{"formula": "gas-phase reaction V(NEtMe)4 + H2O → V(NEtMe)3(OH) + HNEtMe", "xc": "r2SCAN-D4//PBE0-D3(BJ)", "remark": "not checked against measurements", "reaction enthalpy at 298 K [kJ/mol]": -32.5}
{"formula": "the gas-phase dissociative ionization e⁻ + RhCl(CO) → RhCl + CO⁺ + 2 e⁻", "xc": "r2SCAN-D4//ωB97X-D3(BJ)", "remark": "not checked against measurements; a ground state's spin is unsure", "thermochemical threshold energy at 0 K [eV]": 16.21}
{"formula": "gaseous CoOF", "case": "name: fluorooxocobalt", "xc": "PBE0-D3(BJ)//ωB97X-D3(BJ)", "remark": "the triplet is spin-contaminated, so the true gap may differ much", "electronic energy of the triplet relative to the quintet [eV]": 0.59}
{"formula": "gas-phase ion-pair formation e⁻ + CF3CF=CHF → CHF=CF⁻ + CF3⁺ + e⁻", "case": "parent molecule: (Z)-1,2,3,3,3-pentafluoropropene", "xc": "CCSD(T)//ωB97X-D3(BJ)", "remark": "not checked against measurements", "thermochemical threshold energy at 0 K [eV]": 11.72}
{"formula": "4H-silicon carbide", "case": "Co(i) migration, path: the lowest for long-range travel within one plane, charge 0", "xc": "r²SCAN", "remark": "not checked against measurements", "migration barrier [eV]": 1.86, "migration volume (positive if pressure raises the barrier) [Å³]": 6.0}
{"formula": "α-quartz SiO2", "sg": "P3221", "case": "Ga on Si's site next to P on Si's site, charge -1, spin 1/2, about C1 symmetry, nucleus: O with 2 Si at 1.62 Å, 4.13 Å from the atom with the most spin", "xc": "r2SCAN on HSE06 geometries", "remark": "this charge is never the stable one", "quadrupole coupling eQVzz/h of ¹⁷O [MHz]": -4.72, "net spin on the atom (in its Voronoi cell) [electrons]": 0.011}
{"formula": "the aqueous cleavage of the Si-O bond of Si(C3H7)(OH)2-OSiH3 (a cluster model of a low-k film or a silane's monolayer) by water (helped by H3PO4)", "case": "3 further explicit waters, etchant at 1 mol/L, associative path", "xc": "r2SCAN-D4/SMD//B3LYP-D4", "remark": "this method missed its lab check", "Gibbs energy of the reactant complex relative to the separated reactants (25 °C) [kJ/mol]": 25.8, "Gibbs energy of the first transition state relative to the separated reactants (Si-O forms, 25 °C) [kJ/mol]": 85.1, "Gibbs energy of the intermediate relative to the separated reactants (adduct, 25 °C) [kJ/mol]": 71.0, "Gibbs energy of the second transition state relative to the separated reactants (Si-O breaks and 2 H transfers, 25 °C) [kJ/mol]": 86.5, "Gibbs energy of the product complex relative to the separated reactants (25 °C) [kJ/mol]": 34.0}
{"formula": "gas-phase dissociation Pd(hfac)2 → Pd(hfac) + hfac", "case": "hfac: hexafluoroacetylacetonato", "xc": "ωB97M-V//ωB97X-D3(BJ)", "remark": "not checked against measurements", "bond dissociation energy at 0 K [eV]": 3.32}
{"formula": "low-density amorphous InGaZnO4 (4.75 g/cm³)", "case": "O atom (bonded to 2 Ga and 1 Zn; 3.14 Å from the defect) at interstitial H (charge -1; as a hydroxyl; nearest metals Zn at 2.6 Å, Zn at 2.6 Å, In at 2.7 Å, Ga at 2.8 Å and Ga at 3.1 Å)", "xc": "r²SCAN", "remark": "not checked against measurements; a learned potential made the glass; metals trap two of the electrons, and in HSE06 such forms are almost never as stable as charge +1; without the cell's charged background, about 0.2 eV higher per unit of positive charge; with the core hole its sign may differ", "initial-state O 1s binding-energy shift (relative to its element's mean in the defect-free film) [eV]": 0.15, "initial-state O 1s binding-energy shift (relative to the same atom without the defect) [eV]": -0.38}
{"formula": "Ru(0001) slab with an ordered (2×2) overlayer of O adatoms in threefold hcp positions (¼ monolayer)", "case": "Al atom (in C2H6Al; bonded to 2 C, and to O and 2 Ru of the surface) of reacted AlMe3 (split into C2H6Al (on O and Ru) and CH3 (on Ru)), at a coverage of 0.99/nm²", "xc": "PBEsol ΔSCF on r2SCAN+rVV10 geometries", "remark": "not checked against measurements; other products may be lower", "core-level Al 2p3/2 binding-energy shift (relative to Al bonded to 3 C in gaseous AlMe3, after adding the adsorbate-free surface's work function) [eV]": -1.19}
{"formula": "ScCp3 adsorbed on Al/Sc-terminated Al3Sc(111)", "xc": "optB88-vdW//rev-vdW-DF2", "remark": "the same calculation in rev-vdW-DF2 missed its lab check on binding energies", "harmonic free energy of adsorption at 10 Pa (200 °C) [eV]": -0.15, "harmonic free energy of adsorption at 10 Pa (300 °C) [eV]": 0.13, "harmonic free energy of adsorption at 10 Pa (400 °C) [eV]": 0.40}
{"formula": "H2O2 adsorbate on a bare m-ZrO2(-111) slab", "case": "adsorbed as the whole molecule, 0.75 per square nanometre", "xc": "RPBE-D3//r2SCAN+rVV10", "remark": "at best metastable, as a reacted form is lower in r2SCAN+rVV10", "adsorption energy (negative if bound) [eV]": -1.12}
{"formula": "gas-phase ion-pair formation e⁻ + Hf(OMe)4(CO) → Hf(OMe)4⁻ + CO⁺ + e⁻", "xc": "B2GP-PLYP-D3(BJ)//ωB97X-D3(BJ)", "remark": "not checked against measurements", "thermochemical threshold energy at 0 K [eV]": 14.96}
{"formula": "vacant O site near the boundary between non-crystalline Al2O3 and non-crystalline In3GaZn2O8", "case": "6.7 Å from interface 2 in a-In3GaZn2O8, coordinated by 4 In", "xc": "HSE", "remark": "one site in one model; the defect moves or rebonds away from this site", "net spin moment (charge state +2) [μB]": 0.00, "shortest distance across the vacancy, In-In (charge state +2) [Å]": 3.31}
{"formula": "AlN(0001) slab with a mixed top termination of 75% Al–NH2 and 25% Al–NH3", "case": "Cl atom (bonded to Al; accepting an H bond from N; one of 3 alike) of intact adsorbed AlCl3, at a coverage of 1.00/nm²", "xc": "HSE06 ΔSCF on r2SCAN+rVV10 geometries", "remark": "not checked against measurements; the slab has an unscreened polarization field", "core-level Cl 2p3/2 binding-energy shift (relative to Cl bonded to Al in gaseous AlCl3) [eV]": -5.14}
{"formula": "PdBi", "sg": "P63/mmc", "case": "averaged over orientations, single crystal with fully diffuse surfaces", "xc": "r2SCAN + a Boltzmann size-effect model", "remark": "not checked against measurements; its bulk resistivity comes from a calculation that missed its lab check", "square-wire resistivity at 295 K (5 nm wide) [μΩ cm]": 32.1, "square-wire resistivity at 295 K (10 nm wide) [μΩ cm]": 21.5, "square-wire resistivity at 295 K (20 nm wide) [μΩ cm]": 16.2, "square-wire resistivity at 295 K (50 nm wide) [μΩ cm]": 13.1}
{"formula": "LN", "sg": "R3c, No. 161", "case": "LiNbO3-type phase, stretched in the [10-11] direction under uniaxial stress conditions", "xc": "r²SCAN", "remark": "the structure may change to another form before the highest stress; past the first instability in r2SCAN", "volume change (at 22.5% tensile strain) [%]": 18.6}
{"formula": "clean (111) surface of copper", "case": "reaction CoCp2 → C10H9Co* + H* (by C-H scission; CoCp2 = bis(cyclopentadienyl)cobalt) at a full inhibitor layer of aniline (bound by aniline → C6H6N* + ½ H2; 5.4 per nm²), less one molecule per cell,, simulation cell cross-section 1.48 nm²", "xc": "r2SCAN+rVV10", "remark": "an unconfirmed saddle", "reacting C-H distance at the transition state [Å]": 1.77, "reacting H-Cu distance at the transition state [Å]": 1.64, "reacting C-Cu distance at the transition state [Å]": 1.96}
{"formula": "an isolated pair of neutral V and Hg atoms", "case": "lowest electronic state found, relative to the separate atoms", "xc": "scalar-relativistic Hartree-Fock", "remark": "not checked against measurements", "interaction energy (1.3 Å apart) [eV]": 53.34, "interaction energy (1.4 Å apart) [eV]": 37.34, "interaction energy (1.5 Å apart) [eV]": 26.23, "interaction energy (1.6 Å apart) [eV]": 18.62, "interaction energy (1.8 Å apart) [eV]": 9.495, "interaction energy (2 Å apart) [eV]": 4.949}
{"formula": "Al5W", "sg": "P6322", "case": "Cl on Al's site, the 2d Al site", "xc": "LAK + defect scattering theory", "remark": "not checked against measurements; only the initial slope, as a whole at.% may add far less", "residual resistivity in the dilute limit (averaged over directions) [μΩ cm per at.%]": 54.8}
{"formula": "CPbSc3", "sg": "Pm-3m, No. 221", "case": "r2SCAN-optimized geometry", "xc": "GGA-PBEsol", "mean Fermi velocity [×10⁵ m/s]": 3.40}
{"formula": "H-covered silicon (001) surface with 2×1 periodicity, apart from the reaction site, containing one P atom in the nearest like top-layer site not bonded to the reaction site", "case": "reaction Si2H6(g) → SiH3* + SiH3* (dissociative adsorption) at the two atoms of one dimer (bare Si and bare Si), P with no H attached, in-plane cell area 2.36 nm2", "xc": "RPBE//r2SCAN+rVV10", "remark": "r2SCAN+rVV10 missed its lab check on barriers", "activation barrier (from the adsorbed state) [eV]": 0.54, "transition-state energy (relative to the separated reactants) [eV]": 0.64, "reverse barrier [eV]": 2.56, "overall barrier (largest rise from any state to a later one) [eV]": 0.64}
{"formula": "wurtzite AlN with Mg on 4.17% of the cation sites and Sn on 4.17% of the cation sites", "case": "stress-free, one quasi-random Al44Mg2Sn2N48 cell", "xc": "r2SCAN+rVV10", "volume per cation site [Å³]": 21.25, "c/a ratio": 1.601, "mean internal parameter u": 0.3818}
{"formula": "a-SiC:H with 42 at.% H (modeled as Si40C44H60)", "case": "reaction Si-H + NH3 → Si-NH2 + H2 of one molecule with one Si-H bond, averaged over 3 representative bonds", "xc": "r2SCAN on r2SCAN+rVV10 geometries", "remark": "barely checked against measurements; the glass is a bond-switching model; probably about 0.2 eV too low, to judge by coupled cluster on molecules; at some sites a higher saddle may lie on the way", "transition-state energy (relative to the free gas and the empty glass) [eV]": 2.28, "activation barrier (from the molecule's lowest state beside the bond) [eV]": 2.17}
{"formula": "tantalum metal", "sg": "Im-3m, No. 229", "case": "O atoms dispersed at random in the lattice interstices, 12.0 defects per 100 lattice sites", "xc": "GGA-PBEsol", "density [g/cm³]": 16.6, "volume change from the perfect crystal with as many sites (uncertain by 0.5 points or more) [%]": 4.6}
{"formula": "wurtzite ZnO", "sg": "P63mc", "case": "Ni on Zn's site, in its lowest form at each charge", "xc": "HSE", "remark": "not checked against measurements", "lowest principal value of the elastic dipole (positive if it expands the crystal) (charge 0) [eV]": -1.0, "middle principal value of the elastic dipole (positive if it expands the crystal) (charge 0) [eV]": -0.5, "highest principal value of the elastic dipole (positive if it expands the crystal) (charge 0) [eV]": 1.1}
{"formula": "nickel monoaluminide", "sg": "Pm-3m, No. 221", "case": "randomly located aluminum vacancy defects (V_Al), Al-site fraction 24%, overall site fraction 11.8/100, no phonons, direction-averaged", "xc": "r2SCAN + Kubo-Greenwood on PBEsol geometries", "remark": "not checked against measurements; many defects may have changed form on relaxing; not fully relaxed", "residual resistivity [μΩ cm]": 54.2, "residual resistivity per defect concentration [μΩ cm per % of sites]": 4.6}
{"formula": "gas-phase ion-pair dissociation e⁻ + BrF3 → BrF2⁺ + F⁻ + e⁻", "xc": "PBE0-D3(BJ)//ωB97X-D3(BJ)", "remark": "not checked against measurements", "thermochemical threshold energy at 0 K [eV]": 9.67}
{"formula": "gaseous CF3Cl", "case": "name: chlorotrifluoromethane", "xc": "binary-encounter-Bethe (BEB) theory on Hartree-Fock orbitals with an ωB97M-V threshold", "remark": "not checked against measurements", "electron energy at the peak of the ionization cross section [eV]": 104}
{"formula": "vanadium disilicide", "sg": "P6_222, No. 180", "case": "off-stoichiometric, +0.2 at.% Si", "xc": "r2SCAN + transition-state theory with r2SCAN vibrations", "remark": "this method missed its lab check on diffusion in compounds; leaves out a mechanism that could be faster; a lower path may exist; uses lower magnetic states in which it wasn't relaxed", "Arrhenius activation energy at 300 °C of the net-transport (not tracer) diffusivity of whole formula units (in the basal plane) [eV]": 4.74, "log10 of the net-transport (not tracer) diffusivity of whole formula units in cm²/s at 100 °C (in the basal plane)": -66.0, "log10 of the net-transport (not tracer) diffusivity of whole formula units in cm²/s at 300 °C (in the basal plane)": -43.7, "log10 of the net-transport (not tracer) diffusivity of whole formula units in cm²/s at 400 °C (in the basal plane)": -37.5, "prefactor of the net-transport (not tracer) diffusivity of whole formula units (in the basal plane) [cm²/s]": 0.01, "activation volume of the net-transport (not tracer) diffusivity of whole formula units (in the basal plane) [atomic volumes]": 0.64}
{"formula": "amorphous mixed oxide of indium, gallium and zinc in the atomic proportions 1:2:1", "case": "O atom (bonded to 1 In and 3 Zn; 2.93 Å from the defect) at an O vacancy (charge 0; the missing O was bonded to 1 In, 2 Ga and 1 Zn; nearest metals Ga at 1.6 Å, In at 1.7 Å, Ga at 2.1 Å, Zn at 2.5 Å and Zn at 3.6 Å)", "xc": "HSE06 on r2SCAN geometries", "remark": "such values missed their lab check; a learned potential made the glass", "quadrupole coupling C_Q of ¹⁷O [MHz]": 1.89}
{"formula": "Ga2O3 with an amorphous structure", "case": "O atom (bonded to 3 Ga; 2.30 Å from the defect) at an O vacancy (charge 0; the missing O was bonded to 4 Ga; nearest metals Ga at 1.5 Å, Ga at 1.8 Å, Ga at 2.3 Å, Ga at 2.3 Å and Ga at 3.4 Å)", "xc": "r²SCAN", "remark": "not checked against measurements; a learned potential made the glass; with the core hole its sign may differ", "initial-state O 1s binding-energy shift (relative to its element's mean in the defect-free film) [eV]": 0.56, "initial-state O 1s binding-energy shift (relative to the same atom without the defect) [eV]": 0.24}